First-principles data

formula & symmetry & case & method & result \\
\hline
ordered Ta$_{0.5}$Nb$_{0.5}$Pd$_3$ & P$\bar{6}$m2, No. 187 & - & DFT-LDA & electronic DOS in a window of about ±0.4 eV centered on the Fermi energy 0.503 states/eV per atom \\
Ti$_2$TaW$_2$N$_5$ & P3m1, No. 156 & neutral oxygen interstitial, 40-atom supercell & GGA-PBEsol & electronic DOS in a window of about ±0.4 eV centered on the Fermi energy 0.397 states/eV per atom \\
Ru7Co3 & P-6m2 & Ga substituting for Co (site 2 of 2), 16.7% Ga & HSE & electronic DOS in a window of about ±0.4 eV centered on the Fermi energy 0.578 states/eV per atom; spin polarization around the Fermi energy 7.83 %; total magnetic moment per cell 11.2 Bohr magnetons; largest atomic spin magnetic moment 2.326 Bohr magnetons \\
HfTiGe & I4/mmm & - & r²SCAN & electronic DOS in a window of about ±0.4 eV centered on the Fermi energy 0.834 states/eV per atom \\
Ca$_2$Cu$_3$Ga$_2$ & C2/m, No. 12 & zinc substituting for gallium, on 1 of 8 sublattice sites & r²SCAN+SOC & electronic DOS in a window of about ±0.4 eV centered on the Fermi energy 0.435 states/eV per atom \\
WIr$_2$Rh & Amm2, No. 38 & - & HISS & electronic DOS in a window of about ±0.4 eV centered on the Fermi energy 0.460 states/eV per atom \\
Ta2Nb5Co6 & R-3m & - & SG4 & electronic DOS in a window of about ±0.4 eV centered on the Fermi energy 1.104 states/eV per atom \\
Zr$_4$NbN$_5$ & R$\bar{3}$m, No. 166 & - & HSE12 & electronic DOS in a window of about ±0.4 eV centered on the Fermi energy 0.268 states/eV per atom \\
La$_2$PdGe$_2$ & C2/m, No. 12 & - & r²SCAN & electronic DOS in a window of about ±0.4 eV centered on the Fermi energy 0.534 states/eV per atom \\
Nb$_2$RhAl$_3$ & P6$_3$/mmc, No. 194 & neutral niobium-on-aluminum antisite defect, 36-atom supercell & GGA-PBEsol & electronic DOS in a window of about ±0.4 eV centered on the Fermi energy 0.565 states/eV per atom \\
Ba3CaRu2O9 & P-3m1 & Fe substituting for Ru, 16.7% Fe & HSE & electronic DOS in a window of about ±0.4 eV centered on the Fermi energy 0.000 states/eV per atom; total magnetic moment per cell 0.000 Bohr magnetons; largest atomic spin magnetic moment 2.736 Bohr magnetons \\
Fe$_2$Pd$_8$Au & C2/m, No. 12 & - & r²SCAN & electronic DOS in a window of about ±0.4 eV centered on the Fermi energy 0.664 states/eV per atom; spin polarization around the Fermi energy -46.90 %; largest atomic spin magnetic moment 3.561 Bohr magnetons \\
MgY2In9 & P4/mmm & - & HSE & electronic DOS in a window of about ±0.4 eV centered on the Fermi energy 0.391 states/eV per atom \\
Sc$_6$P$_2$S$_3$O & P$\bar{1}$, No. 2 & neutral scandium vacancy (next to 2 O, 1 P and 3 S), 36-atom supercell & GGA-PBEsol & electronic DOS in a window of about ±0.4 eV centered on the Fermi energy 0.344 states/eV per atom \\
Ti$_3$ZnAl & C2/c, No. 15 & silicon substituting for aluminum, on 1 of 6 sublattice sites & GGA-PBEsol & electronic DOS in a window of about ±0.4 eV centered on the Fermi energy 0.959 states/eV per atom \\
Ti$_2$Nb$_4$Ni$_9$ & Cm, No. 8 & - & r²SCAN+rVV10 & electronic DOS in a window of about ±0.4 eV centered on the Fermi energy 0.893 states/eV per atom; energy relative to the composition-weighted average of Ti$_2$Ni$_3$ and Nb$_2$Ni$_3$ in their C2/m forms 1.675 meV atom⁻¹ \\